Crystal	Space group	System	Functional	Remark	Result
nitrogen grain-boundary diffusion along the CSL Σ5 (210)[001] symmetric tilt boundary in face-centred cubic gold	-	-	PBEsol	the same calculation in r2SCAN missed its lab check	ΔE_sub of N relative to the most stable N state there 0.08 eV; excess energy of N on an interstitial site over the most favorable N configuration there 0.00 eV
bare monoclinic HfO2(001)	-	F atom (in C4F4; bonded to C, and to Hf of the surface) of reacted hexafluorobutadiene (split into C4F4 (on Hf and O) and 2 × F (on Hf)), coverage 0.95 per nm²	PBEsol ΔSCF on r²SCAN+rVV10 geometries	its lab check passed, but had no case like this; the surface is metastable, as it has a lower form; other products may be lower	F 1s binding energy (referenced to the vacuum level of the adsorbate-free surface, calibrated to one measured line) 691.55 eV
ordered Mg0.25Zn0.75Se	P-43m	Sb-on-Mg substitution, an ordered alloy	r²SCAN with HSE06 band edges	-	zero-phonon energy for hole capture at a centre of charge 0 2.07 eV; relaxation energy for hole capture in charge state 0 0.78 eV; average phonon energy for hole capture in charge state 0 13 meV; Huang–Rhys factor (lower bound) for hole capture in the 0 charge state 62.4; classical activation barrier to radiationless hole capture at a centre of charge 0 0.53 eV; FWHM at 300 K of the luminescence from hole capture by a centre of charge 0 0.48 eV
Rh(EtCp)(cod) adsorbed on Rh(211) precovered with 1.1 (EtCp) per nm²	-	1.78 nm² cell, cod: 1,5-cyclooctadiene	optB88-vdW//rev-vdW-DF2	the same calculation in rev-vdW-DF2 missed its lab check on clean surfaces; an adsorbate's ring lies on the surface, and has nearly left its metal; an adsorbed state may be short-lived	ΔΔE_ads vs. clean surface (positive = weaker binding) 0.36 eV
H-terminated 4H-SiC(0001) with one H per surface Si	-	reaction Si-H* + InMe3 → Si-InMe2* + CH4 (ligand exchange on a hydrogen-ended surface), 0.98 nm² cell	HSE06-D3(BJ)//r²SCAN+rVV10 with a ωB97M-V cluster correction	not checked against measurements; on the hexagonally stacked one of this polytype's two terraces	binding energy of the reactant to the surface (negative if bound) -0.56 eV; E(separated products) − E(separated reactants) -1.01 eV; energy of the adsorbed products relative to the separated reactants, prior to desorption -1.18 eV; ΔE for desorption of the volatile product 0.17 eV
Ga dangling bond (backed by two As and one O) with Ge in place of the Ga near the interface of Al2O3 on cation-terminated In0.5Ga0.5As(001)	-	0.3 Å into the In0.5Ga0.5As from interface 2, the lower cation-terminated (001) face of In0.5Ga0.5As against Al2O3	TASK	one site in one model; one charge is only metastable; the same calculation in HSE06 missed its lab check	Et − Ev (0/-1), In0.5Ga0.5As 1.73 eV
monoclinic zirconia	P21/c	missing O atom neighboring a Ti-on-Zr substitution, in its lowest form at each charge	DD-r²SCAN	the supercell may bias an open shell's anisotropy; not checked against measurements	rate of change of formation energy with (001) in-plane biaxial tensile strain at charge 0 50 meV/%; strain derivative of the defect formation energy under uniaxial tension along [100], charge state 0 7 meV/%
Co_Al at the Σ5 (310)[001] STGB of CsCl-type IrAl	-	one solute atom per 0.85 nm²	RPBE	not checked against measurements	impurity segregation energy at the most favourable site with respect to a substitutional lattice site in bulk IrAl (negative = exothermic) -0.12 eV
diamond-cubic Ge	Fd-3m	Ag on Ge's site, at the measured lattice, charge -2, spin 1/2, about Cs symmetry, nucleus: Ge with 4 Ge at 2.43 to 2.46 Å, 6.17 Å from the atom with the most spin	DD-PBE0 on HSE06 geometries	probably depends on the cell's size; sensitive to the k-mesh	∫(ρ↑ − ρ↓) dV over the atom's Voronoi cell 0.013 electrons
adsorbate-free RuAl(110)	-	ordered monolayer of the carboxylic acid C12H24O3 (R-COOH → RCOO* + ½ H2, R = 11-hydroxyundecyl)	BEEF-vdW on rev-vdW-DF2 geometries	not checked against measurements; r2SCAN+rVV10's magnetism here may be an artefact; a small difference, which magnifies errors	incremental reaction energy per added molecule (3.19 → 3.99 nm⁻², negative if exothermic) -1.9 eV; incremental reaction energy per added molecule (3.99 → 5.32 nm⁻², negative if exothermic) -2.5 eV
wurtzite GaN	P63mc	P on N's site next to a vacancy of N, charge 0, Cs symmetry	r2SCAN	-	average distance between the defect P atom and 4 neighboring Ga atoms 2.230 angstrom; net μ_spin 1 Bohr magnetons
a-In-Zn-O (cation ratio In:Zn = 1:1)	-	O atom (bonded to 2 In and 2 Zn at 1.97 to 2.24 Å), defect-free, quenched sample 5	HSE06 on r²SCAN geometries	such values missed their lab check; a learned potential made the glass; the sign means little, as η is near 1	¹⁷O quadrupolar coupling constant C_Q -1.10 MHz
reaction CH3OH* → CH3* + OH* on Ru(0001) precovered with 2.9 tmm per nm²	-	1.02 nm² cell, tmm: trimethylenemethane	RPBE//rev-vdW-DF2	not checked against measurements	reaction energy at infinite separation of the adsorbed species 0.78 eV
the reaction COOH* → CO* + OH* on Si/Ti-terminated Ti5Si3(0001)	-	-	r²SCAN+rVV10//rev-vdW-DF2	the same calculation in rev-vdW-DF2 missed its lab check; run without spin, with rev-vdW-DF2's change with spin added; the program warned about an electronic state	activation barrier relative to the adsorbed reactant 0.10 eV
gaseous HfH	-	name: hafnium monohydride	binary-encounter-Bethe (BEB) theory on G0W0 levels//ωB97X-D3(BJ)	not checked against measurements	total electron ionization cross section at 50 eV 7.85 Å²; total electron ionization cross section at 70 eV 7.44 Å²; total electron ionization cross section at 100 eV 6.68 Å²; total electron ionization cross section at 200 eV 4.81 Å²; total electron ionization cross section at 500 eV 2.65 Å²; total electron ionization cross section at 1000 eV 1.57 Å²
a-In-Ga-O (cation ratio In:Ga = 3:1)	-	In atom (neighbours O at 2.06, 2.08, 2.10, 2.19 and 2.20 Å; nearest metal Ga at 3.24 Å; 2.18 Å from the defect) at an O vacancy (charge +2; the missing O was bonded to 4 In; nearest metals In at 2.2 Å, In at 2.4 Å, In at 2.7 Å, In at 2.7 Å and In at 3.3 Å)	LAK ΔSCF on r²SCAN geometries	not checked against measurements; a learned potential made the glass; includes a lasting rearrangement of the glass; without the cell's charged background, about 0.2 eV higher per unit of positive charge	EB(In 3d) − ⟨EB(In 3d, defect-free film)⟩ 0.44 eV
aqueous-phase Si–N bond breaking by HF in silicon nitride modeled by the SiF3-N(SiH3)2 cluster	-	6 further explicit waters, etchant at 1 mol/L, associative path	ωB97M-V/SMD//B3LYP-D4	this method missed its lab check	Gibbs free energy at 25 °C of adduct intermediate Int1 referenced to the infinitely separated reactants -15.3 kJ/mol; G(TS2) − ΣG(isolated reactants) for the Si–O bond-forming step at 25 °C 16.2 kJ/mol; Gibbs free energy change from the separated reactants to the second intermediate, an adduct, at 25 °C 8.1 kJ/mol; free energy of the third transition state (2 hydrogen transfers) relative to the isolated reactants at 25 °C 11.8 kJ/mol; relative free energy ΔG of the adduct INT3 at 25 °C with the separated reactants as reference -34.4 kJ/mol; free energy of the H-transfer transition state TS4 relative to the isolated reactants at 25 °C -26.5 kJ/mol
wurtzite AlN	P63mc	Ga on Al's site next to Y on Al's site, charge +1, spin 1/2, about C1 symmetry, nucleus: N with 4 Al at 1.85 to 1.91 Å, 2.79 Å from the atom with the most spin	PBEsol on HSE06 geometries	-	¹⁴N Fermi contact hyperfine constant 1.11 MHz; ¹⁴N anisotropic hyperfine constant b (A∥ = a + 2b) 3.45 MHz; ¹⁴N nuclear quadrupole coupling constant 0.14 MHz; ∫(ρ↑ − ρ↓) dV over the atom's Voronoi cell 0.065 electrons
Si(001)-(2×1), bare except at the reaction site	-	reaction NH2* → NH* + H* (decomposition of an adsorbed fragment; the group's H moves to a surface Si atom that is two bonds from its site, and its N atom bonds to a surface Si atom that is bonded to its site) at the two atoms of one dimer (Si-NH2 and Si-H), 2.36 nm² cell	r²SCAN+rVV10	-	change in the calculated reaction energy on including ZPE -0.08 eV
bixbyite indium oxide	Ia-3	missing In atom neighboring a Sn-on-In substitution, on the In site with 6 O neighbours at a mean 2.18 Å and the In site with 6 O neighbours at a mean 2.19 Å, net spin 2 μB at charge +2 and 1 μB at charge +1	DD-r²SCAN	such values missed their lab check	vertical emission energy for radiative electron capture at charge state +2 1.19 eV; vertical absorption energy for exciting an electron from the defect at charge +1 to the conduction band 3.41 eV
SiH2Cl2(a) → SiHCl2(a) + H(a) on Si-terminated NbSi2(10-12) predosed to a coverage of 6.5 Br atoms/nm²	-	1.53 nm² cell	harmonic transition-state theory on rev-vdW-DF2	this method missed its lab check on clean surfaces' barriers; the surface itself rearranges; an adsorbed state may be short-lived; the layer rearranges into a higher form than its reference, and a lower one may exist	log10(kf/s⁻¹) at 200 °C 0.7; log10(kf/s⁻¹) at 300 °C 2.5; log10(kf/s⁻¹) at 400 °C 3.8
aqueous oxidation of the Si-As bond of SiH2(OH)-AsH2 (a cluster model of arsenic-doped silicon) by H2SO5	-	3 further explicit waters, etchant at 1 mol/L, its parts already together, multistep oxidation	ωB97M-V/SMD//B3LYP-D4	this method missed its lab check	free energy of the pre-reaction complex with respect to the isolated reactants at 25 °C 16.8 kJ/mol; Gibbs free energy of the 1st TS referenced to reactants at infinite separation, As–O forming and O–O cleaving, T = 25 °C 89.3 kJ/mol; Gibbs energy of the intermediate relative to the separated reactants (with the bond whole after the oxidant has split, 25 °C) -264.5 kJ/mol; ΔG‡_TS2 vs. infinitely separated reactants, Si-O formation with Si-As scission, 25 °C -255.2 kJ/mol; Gibbs free energy of the product complex relative to the separated reactants at 25 °C -384.3 kJ/mol
the gas-phase protolysis Ta(CH3O)Br4 + CH3OH → Ta(CH3O)2Br3 + HBr	-	-	transition-state theory with Eckart tunneling on r²SCAN-D4//ωB97X-D3(BJ)	the same calculation in ωB97M-V missed its lab check on rates; overstated, as the saddle lies below the reactants	log10 of the high-pressure-limit rate constant (cm³ molecule⁻¹ s⁻¹) at 100 °C -12.7; log10 of the high-pressure-limit rate constant (cm³ molecule⁻¹ s⁻¹) at 200 °C -13.2; log10 of the high-pressure-limit rate constant (cm³ molecule⁻¹ s⁻¹) at 300 °C -13.4; log10 of the high-pressure-limit rate constant (cm³ molecule⁻¹ s⁻¹) at 400 °C -13.6
SiH3CH3(a) → SiH2CH3(a) + H(a) on Si-terminated Mo3Si(110) predosed to a coverage of 11.1 C atoms/nm²	-	1.35 nm² cell	r²SCAN+rVV10//rev-vdW-DF2	the same calculation in rev-vdW-DF2 missed its lab check on clean surfaces' barriers; the layer has a lower arrangement that the search missed; the surface itself rearranges; counts from the reactant's rearranged layer; may include a further rebuilding of the surface; it binds differently on the clean surface	transition-state destabilization relative to the clean surface, both energies referenced to the gas (positive = less stable) 1.26 eV
a P vacancy near the interface of pseudomorphic In0.5Ga0.5P on GaAs(001)	-	3.5 Å into the In0.5Ga0.5P from interface 1, at a site bonded to 2 Ga + 2 In, Fermi level at the VBM of GaAs, against black P	HSE06	one site in one model; includes a wider rearrangement of the stack; not converged with the cell's size; not checked against measurements	E_f (q = -3) 6.53 eV
RP Ba5Sn4O13	-	stress-free, space group I4/mmm, the ideal Ruddlesden-Popper cell's axes a ≤ b	LDA	this method missed its lab check	cell length a 4.093 angstrom; cell parameter along the b axis 4.093 angstrom; lattice parameter c 37.554 angstrom; V/Z 314.55 Å^3
reaction in water in which H2O2, acting with NH3, oxidizes the Ge–Si bond of GeH3-SiH3 (a molecular model of SiGe)	-	3 further explicit waters, etchant at 1 mol/L, its parts already together, an alternative to the lowest path found, one-step oxidation	PBE0-D3(BJ)/SMD//B3LYP-D4	this method missed its lab check; ωB97M-V's barriers for Ge and SiGe are far above those from measured etch rates	Gibbs free energy barrier at 25 °C (largest rise from the reactants or any preceding minimum) 80.8 kJ/mol
gas-phase dissociative electron attachment e⁻ + NbCl5(NCMe) → NbCl4(NCMe)⁻ (rearranged) + Cl	-	NCMe: acetonitrile	PBE0-D3(BJ)//ωB97X-D3(BJ)	not checked against measurements; a ground state's spin is unsure	thermochemical threshold Eth(0 K) 0.34 eV
Ir on Nb's site in amorphous NbN	-	mean over sites	PBEsol on r²SCAN geometries	not checked against measurements; a learned potential made the glass; some hops don't start from their lowest state; sites were chosen for an easy hop of the host's atom	energy gained on bringing a Nb vacancy from far away to a neighbouring site -0.26 eV
non-crystalline Si4O5N2	-	reaction Si-O + HBr → Si-Br + H-O of one molecule with one Si-O bond, at one 1.64 Å bond picked for a low transition state and for a low product, with the attacked Si bonded to 3 O and 1 N, and the leaving O to 2 Si at an angle of 94° to the bond	r²SCAN+rVV10	barely checked against measurements; a learned potential made the glass; probably about 0.2 eV too low, to judge by coupled cluster on molecules	ΔE‡ (relative to the separated gas molecule and glass) -0.08 eV; activation energy Ea from the lowest-energy pre-reaction state at the bond 0.35 eV
a-Ga-Zn-O (cation ratio Ga:Zn = 5:1)	-	O atom (bonded to 3 Ga; 2.32 Å from the defect) at an O vacancy (charge +2; the missing O was bonded to 4 Ga; nearest metals Ga at 2.0 Å, Ga at 2.1 Å, Ga at 2.3 Å, Ga at 2.4 Å and Ga at 3.6 Å)	HSE06 on r²SCAN geometries	such values missed their lab check; a learned potential made the glass	¹⁷O quadrupolar coupling constant C_Q 6.77 MHz
V_O–2F complex near the interface of a-HfO2 on a-SiO2	-	2.7 Å into the amorphous HfO2 from interface 1	HSE06	one site in one model; not checked against measurements	−ΔE for the capture of 2 free F atoms, with q = +1 before and after capture 7.44 eV